Calculated properties

SrScAs [P4/nmm]; r²SCAN (remark: doubtful); resistivity ρ at 300 K 72.5 μΩ·cm
Ta2AuZn [P4/mmm]; r²SCAN (remark: doubtful); resistivity ρ at 300 K 17.4 μΩ·cm
Mo1 P2 V1 [Pmc21, no. 26]; GGA-PBEsol; resistivity ρ at 300 K 51.8 μΩ·cm
B2 Co1 La1 Ru1 [I-4m2, no. 119]; r²SCAN; resistivity ρ at 300 K 28.3 μΩ·cm
Mo1 N3 Nb1 Zr1 [P6322, no. 182]; GGA-PBEsol; resistivity ρ at 300 K 40.8 μΩ·cm
C1 Hf1 Mo1 [P31m, no. 157]; GGA-PBEsol (remark: doubtful); resistivity ρ at 300 K 99.6 μΩ·cm
HfIn6 [Fm-3m]; GGA-PBEsol; resistivity ρ at 300 K 26.6 μΩ·cm
Cu1 Pd1 Zn4 [C2/m, no. 12]; GGA-PBEsol; resistivity ρ at 300 K 6.7 μΩ·cm
ZnCo3Al2 [P4/mmm], on the lattice of MgCo3Al2; r²SCAN; resistivity ρ at 300 K 5.1 μΩ·cm
Sc1 Y1 Zr1 [P3m1, no. 156]; GGA-PBEsol; resistivity ρ at 300 K 83.5 μΩ·cm
Cu1 Mg1 Sr1 Zn1 [R3m, no. 160]; GGA-PBEsol; resistivity ρ at 300 K 12.1 μΩ·cm
SrAuSi [Pmma]; GGA-PBEsol; resistivity ρ at 300 K 20.4 μΩ·cm
Cu4 La1 Zn2 [I4/mmm, no. 139]; GGA-PBEsol; resistivity ρ at 300 K 17.1 μΩ·cm
Cd1 Cu2 Sr1 [R-3m, no. 166]; r²SCAN; resistivity ρ at 300 K 11.0 μΩ·cm
Pd2GeSi [Pmc21]; GGA-PBEsol; resistivity ρ at 300 K 14.4 μΩ·cm
Ir3 Zn1 [I4/mmm, no. 139]; GGA-PBEsol; resistivity ρ at 300 K 9.1 μΩ·cm
Ta2C (tantalum hemicarbide) [Pnnm, no. 58]; r²SCAN; resistivity ρ at 300 K 21.0 μΩ·cm [experiment: Ta2C (hexagonal): resistivity 80 μΩ cm]
Cu2Ag [Cmcm], on the lattice of Cu2In; r²SCAN; resistivity ρ at 300 K 5.1 μΩ·cm
Si1 Zn1 Zr1 [P-6m2, no. 187]; GGA-PBEsol; resistivity ρ at 300 K 20.5 μΩ·cm
Au2 Ca1 Si1 [R-3m, no. 166]; GGA-PBEsol (remark: doubtful); resistivity ρ at 300 K 29.6 μΩ·cm
Ag1 Al3 [Cmcm, no. 63]; GGA-PBEsol; resistivity ρ at 300 K 6.7 μΩ·cm
Au3 N1 Pd1 [Pm-3m, no. 221]; r²SCAN; resistivity ρ at 300 K 63.9 μΩ·cm
C1 V1 W1 [P-3m1, no. 164]; r²SCAN; resistivity ρ at 300 K 13.2 μΩ·cm
Cu1 Ga1 Ta4 [I422, no. 97]; r²SCAN; resistivity ρ at 300 K 61.5 μΩ·cm
Pt1 Si1 Sr1 Zn2 [I4mm, no. 107]; r²SCAN; resistivity ρ at 300 K 16.0 μΩ·cm
Hf1 N2 Nb1 Zr1 [R3m, no. 160]; r²SCAN; resistivity ρ at 300 K 28.2 μΩ·cm
Nb2W2VC5 [P3m1]; r²SCAN; resistivity ρ at 300 K 77.8 μΩ·cm
BaCuSn3 [I4mm]; r²SCAN; resistivity ρ at 300 K 17.0 μΩ·cm
Ga1 Ti3 [Pm-3n, no. 223]; r²SCAN; resistivity ρ at 300 K 85.3 μΩ·cm
Mg6In2C [P4/mmm]; GGA-PBEsol; resistivity ρ at 300 K 13.0 μΩ·cm
MgCdAg2 [Fm-3m]; r²SCAN; resistivity ρ at 300 K 4.4 μΩ·cm
MgY2Cu [P4/mmm]; r²SCAN (remark: doubtful); resistivity ρ at 300 K 31.1 μΩ·cm